DFT results

As measured, Ru (hexagonal, P63/mmc) has a density of 12.3 g/cm³ (298 K). GGA-PBEsol gives Ru (space group No. 225) a density of 12.55 g/cm³, a mean distance to the nearest neighbour of 2.664 Å, a lattice constant a of 3.768 Å and a mean distance from the Ru site to its 12 nearest neighbours of 2.664 Å.

As measured, CdS (P63mc) has a density of 4.82 g/cm³ (greenockite, hexagonal) and a = 4.13, c = 6.74 Å (wurtzite, 300 K). GGA-PBEsol predicts that hexagonal CdS has a density of 4.847 g/cm³, a mean distance to the nearest neighbour of 2.522 Å, a lattice constant a of 4.126 Å, a lattice constant c of 6.715 Å and a mean distance from the S site to its 4 nearest neighbours of 2.524 Å.

In the lab, GeSe (orthorhombic, Pnma) shows a density of 5.529 g/cm³. rev-vdW-DF2 gives GeSe (space group No. 216) a density of 4.015 g/cm³, a mean distance to the nearest neighbour of 2.731 Å, a lattice constant a of 6.306 Å and a shortest distance from Ge to another atom of 2.731 Å.

LDA predicts that ordered Al0.75In0.25N (space group No. 221) (-1% uniaxial deformation along [110]) has a density of 5.582 g/cm³, a mean distance to the nearest neighbour of 2.101 Å, a shortest distance from In to its first shell of neighbours of 2.101 Å, a longest distance from In to its first shell of neighbours of 2.121 Å and a mean transverse strain of 0.202 %.

Measurements on MgS (Fm-3m) find a density of 2.66 g/cm³ (calculated from X-ray cell). GGA-PBEsol gives MgS (space group P63mc) a density of 2.074 g/cm³, a mean distance to the nearest neighbour of 2.446 Å, a lattice constant a of 4.003 Å, a lattice constant c of 26.02 Å and a mean distance from the Mg site to its 4 nearest neighbours of 2.447 Å.

LDA gives Ag2Bi2Se3S (space group Imm2) a density of 8.247 g/cm³, a mean distance to the nearest neighbour of 2.744 Å, a lattice constant a of 5.631 Å, a lattice constant b of 5.727 Å, a lattice constant c of 11.27 Å and a mean distance from the Ag site to its 6 nearest neighbours of 2.808 Å.

As measured, Sn3N4 (Fd-3m) has a density of 7.42 g/cm³ (γ, spinel) and a = 9.037 Å (γ, spinel). r²SCAN gives spinel Sn3N4 (space group Fd-3m) a density of 7.396 g/cm³, a mean distance to the nearest neighbour of 2.123 Å, a lattice constant a of 9.046 Å and a mean distance from the Sn site to its first shell of neighbours of 2.162 Å.

Experiment gives CoCl2 (R-3m) a density of 3.356 g/cm³ (given as specific gravity). rev-vdW-DF2 gives CoCl2 (space group No. 12) (remark: not the ground state) a density of 3.609 g/cm³, a mean distance to the nearest neighbour of 2.407 Å, a lattice constant a of 6.130 Å, a lattice constant b of 3.478 Å, a lattice constant c of 5.605 Å and a β of the conventional cell of 90.22 °.